Computed values

According to DFT (LDA), ordered ZnSe0.8Te0.2 (R3m, No. 160) has an elastic tensor component C13 of 40.31 GPa, an elastic tensor component C33 of 122.0 GPa, an elastic tensor component C44 of 24.93 GPa, a ν_H of 0.310, a longitudinal wave speed c_L in a polycrystal of 4.352 km/s and a speed of sound (shear waves, polycrystal) of 2.285 km/s.

According to PBEsol+D3, ZnGeBr6 (R3, No. 146) has an elastic tensor component C13 of 7.47 GPa, an elastic tensor component C33 of 32.56 GPa, an elastic tensor component C44 of 8.09 GPa and a ν_H of 0.259.